First-principles data

## AsCdO6Sb in P312
r²SCAN results
ρ_calc: 6.25 g/cm3
energy above the convex hull of competing phases: 18 meV atom⁻¹
E_coh: 4.07 eV per atom

## Mg8H15F in Cm
HSE results
theoretical band-gap energy: 5.6 eV

## K2Be(CN2)2 in I-42d
r²SCAN results
magnetic moment per atom: 0.0 Bohr magnetons per atom

## Rb2TiAs2 in Ibam
r2SCAN+rVV10 results
ΔEf: -0.8 eV per atom